{"formula": "Cs3RbAg2Bi2", "sg": "Pm, monoclinic", "xc": "HSE", "volume [Å³ per atom]": 44.1}
{"formula": "Mg3Zn3S2Se4", "sg": "Cm, monoclinic", "xc": "r²SCAN", "volume [Å³ per atom]": 23.3}
{"formula": "YIn2Ga2", "sg": "I4/mmm", "xc": "GGA-PBEsol", "volume [Å³ per atom]": 23.2}
{"formula": "ordered Mg0.8Zn0.2O", "sg": "R-3m, rhombohedral", "case": "at a pressure of 12 GPa", "xc": "AM05", "volume [Å³ per atom]": 9.0}
{"formula": "ScPS4", "sg": "P-1, triclinic", "xc": "r²SCAN+D3(BJ)-ATM", "volume [Å³ per atom]": 22.0}
{"formula": "Ca2InSn", "sg": "P4/mmm", "xc": "OFR2", "volume [Å³ per atom]": 27.0}
{"formula": "Al3InP2Sb2", "sg": "Cm, monoclinic", "xc": "OFR2", "volume [Å³ per atom]": 25.6}
{"formula": "MgCdSeS", "sg": "I41md, tetragonal", "xc": "PBE0-1/3", "volume [Å³ per atom]": 20.2}
{"formula": "InGaNAs", "sg": "Pmc21, orthorhombic", "xc": "r²SCAN", "volume [Å³ per atom]": 18.7}
{"formula": "Ba2CN2BrCl", "sg": "Cm, monoclinic", "xc": "SG4", "volume [Å³ per atom]": 25.1}
{"formula": "BiCuOTe", "sg": "P4/nmm", "xc": "PET-OMAD-S (machine-learned potential)", "volume [Å³ per atom]": 19.1}
{"formula": "ordered Si0.5Ge0.3Sn0.2", "sg": "R3m, rhombohedral", "case": "at a pressure of 2 GPa", "xc": "r²SCAN", "volume [Å³ per atom]": 23.0}
{"formula": "Nb2Mo3N5", "sg": "P-6m2, hexagonal", "xc": "r²SCAN", "volume [Å³ per atom]": 10.4}
{"formula": "MgHg2ZnSe4", "sg": "R3m", "xc": "HSE", "volume [Å³ per atom]": 27.0}
{"formula": "SrInClBr2", "sg": "P21/m, monoclinic", "case": "-2.4% equibiaxial strain in (001)", "xc": "r²SCAN", "volume [Å³ per atom]": 33.7}
{"formula": "Si3C", "sg": "Imm2", "case": "-1.5% biaxial strain in the (001) plane", "xc": "vdW-DF3-opt2", "volume [Å³ per atom]": 14.7}